{"compound": "Y_Hf–V_O at the head-to-tail 90° (011) DW in o-HfO2 (Pca21)", "system": "a twin that exchanges b and c, by the operation (a,c,b), charge +1, defect at (0.5, 0, 0.5) and (0.25, -0.25, 0.75) of the non-polar parent's cell, 3-fold O site, one defect per 74 Å² of wall, wall moving with oxygen staying in its cation tetrahedron", "method": "HSE06 on r2SCAN+rVV10 geometries", "remark": "not checked against measurements", "DW migration barrier, defect-free, same wall area [eV]": 0.060}
{"compound": "cyclo-C(CH2CH3)CH2CH2CHCHCH_ads at the Ru(0001) surface", "method": "detailed balance with unit sticking on r2SCAN+rVV10//rev-vdW-DF2", "remark": "the same calculation in rev-vdW-DF2 missed its lab check on binding energies", "log10 of the desorption rate constant in s⁻¹ at 200 °C": -13.5, "log10 of the desorption rate constant in s⁻¹ at 300 °C": -7.9, "log10 of the desorption rate constant in s⁻¹ at 400 °C": -4.0}
{"compound": "HfSn", "space_group": "P2_13", "system": "relaxed using the r2SCAN functional", "method": "DFT-HSE06", "remark": "the lattice has imaginary phonons at 295 K in one or more functionals", "ρ₀λ figure of merit in the constant-mean-free-path approximation [×10⁻¹⁶ Ω m²]": 15.8}
{"compound": "polar orthorhombic Hf0.5Zr0.5O2 (space group 29) with cation-site Y at 6.25% and compensating O vacancies on 1.56% of the O sublattice", "system": "(001) epitaxial film, +1% biaxial strain, alloy modeled by one Hf15Zr15Y2O63 SQS", "method": "DFT-r2SCAN", "remark": "not checked against measurements", "lattice parameter a [Å]": 5.331, "lattice parameter b [Å]": 5.117, "c-axis lattice parameter [Å]": 5.077}
{"compound": "Si2N2O", "space_group": "Cmc2_1", "system": "Al at the Si position, charge 0, spin 1/2, about C1 symmetry, nucleus: O with 2 Si at 1.61 to 1.64 Å, 2.64 Å from the atom with the most spin", "method": "r2SCAN on HSE06 geometries", "remark": "in a test radical the isotropic part was over 25% off the all-electron value", "¹⁷O hyperfine coupling (Axx + Ayy + Azz)/3 [MHz]": -11.0, "A_dip(¹⁷O) (A∥ = A_iso + 2A_dip) [MHz]": -5.22}
{"compound": "MoCl5 adsorbed on bare W(110)", "system": "coverage 0.88 per nm², intact", "method": "r2SCAN+rVV10", "remark": "at best metastable, as a reacted form is lower in r2SCAN+rVV10", "net charge of the adsorbed species by Bader partitioning [e]": -1.75, "adsorbate-induced work-function shift, Δφ [eV]": 0.63, "adsorbate magnetic moment, Hirshfeld spin analysis, magnitude [μ_B]": 0.92}
{"compound": "acidic Sn–O hydrolysis (cluster: Sn(OH)3-OSn(OH)3, model for: SnO2, etchant: aq. H3O⁺)", "system": "hydrolytic pathway, 1 M etchant, 6 added explicit waters", "method": "r2SCAN-D4/SMD//B3LYP-D4", "remark": "this method missed its lab check; includes the metal's uptake of water; the metal may hold too few waters; forms with a further bridge, which can be much lower, were left out", "ΔGRC relative to isolated reactants (T = 25 °C) [kJ/mol]": -106.0, "transition-state Gibbs energy with respect to the separated reactants (Sn–O scission, 25 °C) [kJ/mol]": -62.0, "relative free energy of the product complex (PC) at 25 °C, with the sum of the isolated reactants set to zero [kJ/mol]": -62.3}
{"compound": "free-standing (001) slab of polar orthorhombic (Pca21) ZrO2 with 4 cation layers", "system": "polar c axis, 2 H2O adsorbed on each surface per 27 Å² cell, surfaces labeled by the as-cut polarization", "method": "LDA on r2SCAN+rVV10 geometries", "remark": "not checked against measurements; the film left that phase as it relaxed, and what it became depends on the search; sensitive to the arrangement of H", "E_vac(P+ face) − E_vac(P− face) [eV]": -0.02}
{"compound": "zinc-blende GaAs", "space_group": "F-43m", "system": "Mo on Ga's site", "method": "DD-RSH-CAM", "ZPL for capture of a valence-band hole (initial charge state 0) [eV]": 0.88, "E_rel (h⁺ capture at q = 0) [eV]": 0.27, "mean phonon energy ħω for hole capture at q = 0 [meV]": 22, "lower-bound Huang-Rhys factor for capture of a hole by the defect with charge 0": 12.5, "classical NMP hole-capture barrier (initial charge state 0) [eV]": 0.34, "vertical emission energy for radiative hole capture by the 0 state [eV]": 0.61}
{"compound": "InGaZnO4", "space_group": "P2/m", "system": "vacant Ga site, Ga and Zn ordered in rows, charge -2, spin 1/2, about Cs symmetry, nucleus: Zn with 4 O at 1.95 to 2.01 Å, 1.97 Å from the atom with the most spin, mean of 2 alike", "method": "PBEsol on HSE06 geometries", "remark": "this charge is never the stable one; a lower, rearranged state exists; the state is in doubt; the isotropic part lacks core polarization", "⁶⁷Zn isotropic hyperfine interaction A_iso [MHz]": -15.3, "b(⁶⁷Zn) (hyperfine convention A∥ = a + 2b) [MHz]": -2.10}
{"compound": "4H-SiC", "space_group": "P6_3mc", "system": "P at the Si position, 4H, Si(k) site, q = +1", "method": "DFT-PBEsol", "on-site IFC of P (softest axis) [eV/Å²]": 29.3, "on-site force constant of P along the intermediate principal axis [eV/Å²]": 29.7, "largest eigenvalue of the on-site force-constant matrix of P [eV/Å²]": 29.7}
{"compound": "Si3H8* on Ni–Si-terminated NiSi(111) with 1.9 preadsorbed Cp groups per nm²", "system": "supercell area of 1.54 nm²", "method": "rev-vdW-DF2", "length of the longest Si-H bond within the adsorbed species [Å]": 1.50, "r(Si–Si) within the adsorbate [Å]": 2.35}
{"compound": "cubic SrTiO3", "system": "Cr at an interstitial site", "method": "DFT-HSE06", "remark": "a lower state may be missing; a charge may not be stable; this method missed its lab check on levels", "ZPL (e⁻ capture at q = +3) [eV]": 1.70, "reorganization energy for electron capture by the q = +3 defect [eV]": 2.28, "mean energy of the phonons coupled to electron capture by a center of charge +3 [meV]": 45, "lower limit of the Huang-Rhys parameter for electron capture at q = +3": 51.1, "classical barrier for electron capture by multiphonon emission at a center of charge +3 [eV]": 0.04}
{"compound": "(0001) slab in vacuum with 3 cation layers cleaved from bulk wurtzite GaN (space group P6_3mc)", "system": "2×2 cell (35 Å²), adsorbed ion pairs at 3 per cell, F⁻ on the positive face, H⁺ on the negative face", "method": "r2SCAN+rVV10", "remark": "not checked against measurements; sensitive to the arrangement of H; the k-mesh can miss a band edge", "bulk-referenced electron affinity (positive polarization face) [eV]": 5.20, "χ (bulk CBM, P⁻ surface) [eV]": 2.08}
{"compound": "amorphous Si3N4 with surface densities of 4.3 NH2 and 4.3 NH per nm²", "system": "Mo(CO)6 adsorbed on a full inhibitor layer of 2,2,6,6-tetramethyl-3,5-heptanedione (enol) (bound by Hthd + NH2* → C11H19O2* + NH3; 1.7 per nm²), less one molecule per cell,, at a gas pressure of 10 Pa, in a 1.16 nm² simulation cell", "method": "transition-state theory on HSE06-D3(BJ)//r2SCAN+rVV10", "remark": "not checked against measurements; one patch of a glass that a learned potential made; the reference layer relaxed to a lower form; the slab has a lower form; with estimated vibrations", "log10 of the fractional coverage of physisorbed or chemisorbed intact molecules in equilibrium with the gas at 250 °C, not counting reactions": -6.1}
{"compound": "amorphous In-Ga-Zn oxide (In:Ga:Zn = 2:3:1)", "system": "In atom (bonded to 5 O; to 6 O without the defect; 2.30 Å from the defect) at an O vacancy (charge 0; the missing O was bonded to 1 In and 2 Ga; nearest metals Ga at 1.4 Å, Ga at 1.7 Å, In at 2.3 Å, Ga at 3.5 Å and Zn at 3.6 Å)", "method": "DFT-r2SCAN", "remark": "such values missed their lab check, which had only other elements; a learned potential made the glass", "QCC C_Q for In-115 [MHz]": -202, "electric-field-gradient (EFG) asymmetry η": 0.33}